Calculated properties

Al_5/β-Si3N4(10-10), NH2 density 4.5 nm⁻², NH density 4.5 nm⁻², lowest total energy among the structures sampled, no cluster-surface reaction by rev-vdW-DF2 (remark: the same calculation in r2SCAN+rVV10 missed its lab check; may include a change of the surface itself) -> energy gain per atom on clustering of isolated adatoms (positive if clustering is favourable) 1.01 eV, single-atom removal energy, referenced to an isolated adatom on the surface 0.93 eV